Computed values

Within DFT-r2SCAN, Ba$_{2}$MgNbO$_{6}$ (space group #225) is found to have a cell volume per atom of 13.8 Å³/atom.